## H-passivated Si₀.₅Ge₀.₅(100)-2×1 (one H on every dimer atom) after an uptake of 1.6 HF/nm², recoil ejection of SiF2 from the surface, kick along the outward normal to the group SiF2 as a whole, which has 1 Si-Si and 1 Si-Ge bonds to the surface and whose Si lies 1.45 Å below the highest atom, 1.22 nm² cell at 0 K, one trajectory after a recoil of 4.909 eV
r2SCAN molecular dynamics results
vertical displacement of SiF₂ at 14.8 fs: 0.54 Å
vertical displacement of SiF₂ at 29.8 fs: 1.01 Å
vertical displacement of SiF₂ at 52.3 fs: 1.50 Å
vertical displacement of SiF₂ at 107.8 fs: 2.00 Å
vertical displacement of SiF₂ at 236.8 fs: 2.50 Å
vertical displacement of SiF₂ at 341.8 fs: 3.00 Å